First-principles data

According to LDA, Mg3CdHg2S6 (space group C2/m) (remark: doubtful: it includes the strain energy of another functional's geometry) has an energy of mixing ΔE_mix (reference states: MgHgS2 and MgCdS2, both in space group R-3m) of -1.376 meV per atom.